Calculated properties

Task: estimate the r²SCAN result for Nb<sub>5</sub>MoC<sub>3</sub>N<sub>3</sub> (space group P3m1).
Answer: enthalpy of formation -0.81 eV/atom

Q: What does GGA-PBE give for Be8ErV4 (space group I4/mmm)?
A: The enthalpy of formation is 0.16 eV/atom.

Task: estimate the MACE-MPA-0+D3(BJ) (machine-learned potential) result for Zr<sub>3</sub>SiO<sub>8</sub> (space group Amm2).
Answer: enthalpy of formation -3.21 eV/atom

Task: estimate the GGA-PBE result for InAsAlN<sub>3</sub> (space group P2<sub>1</sub>).
Answer: enthalpy of formation -0.20 eV/atom

Q: What does GGA-PBE give for ordered W<sub>0.25</sub>Mo<sub>0.75</sub>Te<sub>2</sub> (space group Imm2) (remark: doubtful: it includes the strain energy of another functional's geometry)?
A: The enthalpy of formation is -0.21 eV/atom.

Q: What does rev-vdW-DF2 give for CdGeSb2Te5 (space group P3m1)?
A: The enthalpy of formation is -0.15 eV/atom.

Q: What does GGA-PBE give for MgHg4S5 (space group I-4m2)?
A: The enthalpy of formation is -0.41 eV/atom.

Task: estimate the PBEsol+D3(BJ) result for Ca<sub>3</sub>P<sub>2</sub> (tricalcium diphosphide) (space group P-3m1) (remark: doubtful: it includes the strain energy of another functional's geometry).
Answer: enthalpy of formation -1.15 eV/atom
Experimentally, Ca3P2 (phase not stated) has a formation enthalpy of -1.045 eV/atom.

Task: estimate the TPSS result for Hf<sub>2</sub>VN<sub>3</sub> (space group P2<sub>1</sub>/m) (remark: doubtful: it includes the strain energy of another functional's geometry).
Answer: enthalpy of formation -1.56 eV/atom

Q: What does SevenNet-l3i5 (machine-learned potential) give for GdFeCoGe<sub>2</sub> (space group I-4m2)?
A: The enthalpy of formation is -0.58 eV/atom.

Task: estimate the r²SCAN result for La<sub>2</sub>ScLuO<sub>6</sub> (space group Pm) (remark: doubtful: it includes the strain energy of another functional's geometry).
Answer: enthalpy of formation -3.80 eV/atom

Task: estimate the DFT-LDA result for CdSnSe2 (space group P4mm).
Answer: enthalpy of formation -0.20 eV/atom

Q: What does GGA-PBE give for Mg<sub>2</sub>C<sub>2</sub>O<sub>3</sub>Te<sub>3</sub> (space group C2)?
A: The enthalpy of formation is -0.75 eV/atom.

Q: What does PBE+D3(BJ) give for ordered Mg<sub>0.25</sub>Cd<sub>0.25</sub>Zn<sub>0.5</sub>S (space group Cm)?
A: The enthalpy of formation is -0.98 eV/atom.

Task: estimate the GGA-PBE result for ZrNbTi<sub>2</sub>Si<sub>4</sub> (space group Pmmm).
Answer: enthalpy of formation -0.49 eV/atom

Q: What does rSCAN give for BiTaSe4 (space group Cmmm) (remark: doubtful: it includes the strain energy of another functional's geometry)?
A: The enthalpy of formation is -0.44 eV/atom.

Q: What does r²SCAN give for Pb2ZrSnO6 (space group Pmm2) (remark: doubtful: it includes the strain energy of another functional's geometry)?
A: The enthalpy of formation is -2.22 eV/atom.

Task: estimate the r²SCAN result for Na<sub>3</sub>NbS<sub>4</sub> (space group I-43m).
Answer: enthalpy of formation -1.30 eV/atom

Q: What does GGA-PBE give for CoNi<sub>2</sub>Al<sub>6</sub> (space group I4/mmm) (remark: doubtful: it includes the strain energy of another functional's geometry)?
A: The enthalpy of formation is -0.37 eV/atom.

Task: estimate the revTPSS result for W2Si3C5 (space group P3m1) (remark: doubtful: it includes the strain energy of another functional's geometry).
Answer: enthalpy of formation 0.15 eV/atom

Task: estimate the optB88-vdW result for ordered In<sub>0.5</sub>Ga<sub>0.5</sub>AlO<sub>3</sub> (space group Cm) (remark: doubtful: it includes the strain energy of another functional's geometry).
Answer: enthalpy of formation -2.52 eV/atom

Q: What does GGA-PBE give for Cd4Hg2S3Se3 (space group P-3m1)?
A: The enthalpy of formation is -0.29 eV/atom.

Q: What does GGA-PBEsol give for CaGe<sub>2</sub> (calcium digermanide) (space group P6<sub>3</sub>mc)?
A: The enthalpy of formation is -0.51 eV/atom.

Q: What does GGA-PBE give for LaTaO<sub>4</sub> (lanthanum orthotantalate) (space group P-4m2)?
A: The enthalpy of formation is -2.92 eV/atom.